First-principles data

m-zirconia, C<sub>O</sub>–Ti<sub>Zr</sub>, charge +1, spin 1/2, on the O site with 3 Zr at a mean 2.09 Å, about C1 symmetry, nucleus: Zr with 6 O at 2.04 to 2.28 Å and 1 C at 2.39 Å, 2.39 Å from the atom with the most spin / PBEsol on HSE06 geometries (remark: hardly checked against measurements for such a metal; this charge is never the stable one; the isotropic part is numerically unsure by about 3 MHz; the isotropic part lacks core polarization) / a<sub>iso</sub>(⁹¹Zr): -9.59 MHz